Task: estimate the DFT-PBE result for monoclinic Ni3Ru2Os2O12 (space group C2/m).
Answer: mass per unit volume 7.94 g/cm^3, decomposition energy ΔE_d (compound minus competing phases) 44 meV per atom, atomisation energy per atom 5.22 eV/atom and Fermi-level density of states 0.85 per eV per atom